1. NaTaW₃S₈ [#194]: r2SCAN compression modulus 45 GPa